Q: What does DFT-r2SCAN give for Pb<sub>16</sub>PdZr<sub>12</sub>Ti<sub>3</sub>O<sub>48</sub> (101) (P1, no. 1) (remark: perhaps lowered by a distortion)?
A: The γ<sub>surf</sub> is 1.00 J m⁻².

Task: estimate the DFT-r2SCAN result for La<sub>3</sub>SbN<sub>2</sub> (Pmmn, no. 59).
Answer: modulus of rigidity (G) 31 GPa and elastic modulus 81 GPa

Task: estimate the DFT-r2SCAN result for Zr<sub>6</sub>CN<sub>2</sub> (C2/m, no. 12).
Answer: crystal density 6.47 g/cc, E<sub>hull</sub> (compound itself excluded from the hull) 46 meV atom⁻¹, cohesive energy per atom 6.83 eV atom⁻¹ and Fermi-level density of states 0.48 per eV per atom

Task: estimate the DFT-r2SCAN result for CoNi<sub>2</sub>AlSi<sub>5</sub> (C2/c, no. 15).
Answer: modulus of rigidity (G) 80 GPa and elastic modulus 208 GPa